amorphous InGaZnO4 (cooled at 3 K/ps), Ga atom (bonded to 4 O at 1.82 to 1.87 Å), defect-free, quenched sample 7; LAK on r2SCAN geometries (remark: such values missed their lab check; a learned potential made the glass); ⁷¹Ga C_Q 13.2 MHz
clean Si0.5Ge0.5(001)-2×1, strained to the lattice of Si (−2.0%), reaction As (adatom) + Si (top layer) → As (top layer) + Si (adatom) (an adatom's exchange into the top layer), 2.36 nm² cell; RPBE//r2SCAN+rVV10 (remark: not checked against measurements; one random arrangement of the alloy); activation energy 0.93 eV; reverse activation barrier Ea(rev) 0.79 eV
La2H5 (space group I41/amd), r2SCAN lattice parameters and atomic positions; r2SCAN + spin-orbit coupling + Boltzmann transport with a constant mean free path (remark: not checked against measurements); relative resistivity change in a transverse magnetic field (orbital effect, averaged over three axes, B times mean free path of 100 T nm) 1.2 %; relative resistivity change in a transverse magnetic field (orbital effect, averaged over three axes, B times mean free path of 1000 T nm) 34 %; orbital LMR at B × MFP = 100 T nm (mean of three axes) 0.27 %; orbital LMR at B × MFP = 1000 T nm (mean of three axes) 7.5 %
clean Mo(110), etch step XeF2(g) → F (on 2 Mo) + XeF (on 2 Mo) (XeF2 breaking its Xe-F bond), 1.12 nm² slab cell; rev-vdW-DF2//r2SCAN+rVV10 (remark: not checked against measurements); ΔE_rxn (separated reactants → product) -3.49 eV
Ru(C2H5)* + H* -> Ru* + C2H6* on ruthenium(0001); harmonic transition-state theory on optB88-vdW//rev-vdW-DF2 (remark: the same calculation in rev-vdW-DF2 missed its lab check on barriers; only an estimate, as no saddle converged); log10 k_fwd (s⁻¹ per site, unit coverages) at 200 °C 5.0; log10 k_fwd (s⁻¹ per site, unit coverages) at 300 °C 6.5; log10 k_fwd (s⁻¹ per site, unit coverages) at 400 °C 7.6; log10(k_rev/s⁻¹) at 300 °C, per site at unit coverages 8.7
β-Si3N4(0001) with OH at 6.0 × 10¹⁴ cm⁻² and NH at 6.0 × 10¹⁴ cm⁻², ordered monolayer of the aminosilane C22H49NSi (O-H* + R-SiMe2(NMe2) → O-SiMe2R* + HNMe2, R = octadecyl), Γ = 2 molecules nm⁻², 1/cell; r2SCAN+rVV10 on rev-vdW-DF2 geometries (remark: this kind of calculation missed its lab check; such changes were mostly too negative); work function change upon coating (vacuum level shift, no band bending) -1.05 eV
gas-phase ion-pair formation e⁻ + GeMeF2 → GeMeF⁺ + F⁻ + e⁻; ωB97M-V//ωB97X-D3(BJ) (remark: not checked against measurements); minimum energy thermochemically required for the reaction at 0 K 9.48 eV
bcc Mo(110) / 4 atomic planes of hcp Ti(0001) / bcc W(110) junction, bottom layer first, 15, 14 and 15 surface cells matched in that order, strain at most 1.2%, close-packed rows parallel; RPBE (remark: the same calculation in r2SCAN missed its lab check; an idealized interface); work of adhesion (between the lower Mo and the Ti) 4.25 J/m²; Wad of the Ti/upper W interface 4.54 J/m²
α-cristobalite SiO2(101) with 4.9 single silanols per nm², C atom (in C3H9O3Si; bonded to 2 H, O and Si) of the adsorbed product of the step O-SiMe3* + O3 → O-SiMe2(CH2-OOOH)* (earlier: SiMe3(NMe2) binds at O-H and loses NMe2 as HNMe2), coverage 0.61 per nm²; r2SCAN ΔSCF on r2SCAN+rVV10 geometries (remark: its lab check passed, but had no case like this; the product may have lower forms); C 1s BE (vs. E_vac of the adsorbate-free surface, one-point calibration to experiment) 291.35 eV
a-SiCN:H with 39 at.% H (modeled as Si36N22C28H54), reaction Si-H + CH3OH → Si-OCH3 + H2 of one molecule with one Si-H bond, single representative site, d(Si–H) = 1.49 Å, attacked Si coordination: 2 H + 2 C, leaving H coordination: 1 Si; r2SCAN+rVV10 (remark: this method missed its lab check on reaction energies; the glass is a bond-switching model); overall reaction energy from the separated molecule and glass to the reacted glass and gaseous by-product (negative if exothermic) -1.00 eV
S substituting for Si at the coincidence interface of Si-terminated CoSi2(111) with bcc Ta(110), substituting on the most compressed Si site, one solute atom per 1.22 nm², matched at 5:8 surface cells, rotated by 24.7°, Ta strained by 0.5% and -1.5%; r²SCAN (remark: not checked against measurements; an idealized interface, with no sites tried inside the Ta); energy change on moving the solute from a substitutional site in bulk CoSi2 to the segregation site 0.30 eV
dissociative electron attachment to gas-phase SnOBr yielding SnBr⁻ + O; ωB97M-V//ωB97X-D3(BJ) (remark: not checked against measurements); minimum energy thermochemically required for the reaction at 0 K 1.98 eV